compound  symmetry  system  theory  remark  result  experiment
TiNbCoRu  Imma  -  MACE-MPA-0 (machine-learned potential)  -  formation enthalpy -0.3 eV per atom  -
Bi3Sb3Se4S2  P3m1  neutral Se vacancy (site 1 of 4), 36-atom cell  rev-vdW-DF2  doubtful  average DOS within approximately ±0.4 eV of the Fermi level 0.241 states/eV per atom  -
iron monoboride  -  (001) film, about 8 Å thick, with Ni for the outermost Fe  DFT-PBE  -  average DOS within approximately ±0.2 eV of the Fermi level 0.576 states/eV per atom; spin polarization near EF -28.02 %; largest atomic spin magnetic moment 1.914 μ_B  -
ilmenite-type lithium tantalate  -  neutral tantalum vacancy (VTa), 40-atom cell  DFT-PBE  doubtful: the moment doesn't fit the electron count, so bands are partly filled on this k-mesh  total spin moment per cell 1.928 μ_B; largest atomic spin magnetic moment 0.442 μ_B  -
CrMn2Se3  Immm  -  DFT-PBEsol  -  mean atomic volume 18 A^3/atom  -
La2FeAlO6(11-20) surface  R-3  11.1 Å film  HSEsol  not the ground state  largest atomic spin magnetic moment 4.008 μ_B  -
ordered Cd0.6Hg0.4S  R3m  -  r2SCAN+rVV10  -  calculated largest Eg near the Fermi energy 0.630 eV; calculated energy of the lowest unoccupied state relative to the highest occupied state 0.630 eV  -
2H-indium arsenide(11-20) surface  -  4.3 Å film  DFT (r2SCAN)  -  surface formation energy 0.4 J m-2  InAs (F-43m): surface energy = 0.43 J/m² (single crystal, (110) face, indentation)
CuInSn2O6  R3  -  MACE-MPA-0 (machine-learned potential)  -  incompressibility 113 GPa  -
PbGeSi4(11-20) surface  P3m1  4.1 Å film  DFT (r2SCAN)  doubtful: it includes the strain energy of another functional's geometry  surface formation energy 0.9 J m-2  -
tantalum pentoxide  Cmmm  -  HSE03  -  calculated largest Eg near the Fermi energy 3.296 eV; calculated energy of the lowest unoccupied state relative to the highest occupied state 3.296 eV  Ta2O5 (phase not stated): band gap = 4.1 eV (approximate value)
BaSrAg4As4  I41/amd  -  PET-OMAD-S (machine-learned potential)  -  maximum phonon frequency at Γ (simulation cell) 187.3 1/cm; energy of mixing ΔE_mix (reference states: BaAg2As2 and SrAg2As2, both in space group I4/mmm) 3.030 meV per atom  -
Mg2ZnS3(11-20) surface  P-3m1  9.1 Å film  revPBE  -  EA 3.7 eV  -
lithium chloride  -  (110) film, about 7 Å thick, with Ag for the outermost Li  HSE06@PBE  -  calculated direct gap Eg,dir 3.836 eV  -
hexagonal close-packed ruthenium(10-10) surface  -  7.0 Å film  EAM (force field)  -  surface formation energy 2.9 J m-2  -
ordered In0.5Ga0.5S(1 0 0) surface  Pmn21  5.7 Å film  DFT-PBEsol  -  average nearest-neighbour interatomic distance 2.303 Å; film thickness measured between the outermost atomic centers 4.314 Å; min. internuclear distance 2.158 Å  -
RhRu2  P-3m1  (10-10) surface, 11.7 Å film  DFT-PBE  -  average DOS within approximately ±0.2 eV of the Fermi level 1.310 states/eV per atom  -
CdCoF4(0 1 0) surface  Cmmm  3.5 Å film  MACE-MPA-0 (machine-learned potential)  -  surface formation energy 0.4 J m-2  -
InGa3Se2S2  P3m1  -  MACE-MPA-0+D3(BJ) (machine-learned potential)  -  formation enthalpy -0.6 eV per atom  -
SrCa3O4  C2/m  (010) surface, 8.6 Å film  PBE+D3  -  EA 1.4 eV  -
In4Te2SeS  Pm  -  HSE06+D3(BJ)  doubtful: it includes the strain energy of another functional's geometry  energy of mixing ΔE_mix (reference states: In4Se3S and In4Te3S, both in space group Pm) -0.867 meV per atom  -
GaSe  P-6m2  Ge substituting for Ga (site 1 of 2), 1 in 16  PBE+D3(BJ)  -  substitution energy 1.5 eV  -
K5Ba2Sb3  I4/mmm  -  DFT-PBEsol  -  incompressibility 16 GPa  -
NbMoSe4  P-6m2  neutral niobium vacancy (VNb), 24-atom cell, from the pure elements  PBE+D3(BJ)  -  energy of formation 4.3 eV  -